crystal & theory & remark & result \\
\hline
gas-phase dissociative ionization e⁻ + MoCpBr → MoCp⁺ + Br + 2 e⁻ & B2GP-PLYP-D3(BJ)//ωB97X-D3(BJ) & not checked against measurements & 0 K thermochemical threshold energy 10.54 eV \\
a single Ru adatom on Cu(100) under 1.5% of biaxial tension & transition-state theory on r²SCAN+rVV10 & not checked against measurements & surface-diffusion hop rate per path, lowest-barrier direction, 25 °C 0.43 s⁻¹; surface-diffusion hop rate per path, lowest-barrier direction, 100 °C 170 s⁻¹; surface-diffusion hop rate per path, lowest-barrier direction, 250 °C 160000 s⁻¹; surface-diffusion hop rate per path, lowest-barrier direction, 400 °C 7e+06 s⁻¹ \\